First-principles data

According to HSE06@PBE, In2SnSiO7 (space group Cm, #8) has a calculated bandgap of 3.70 eV.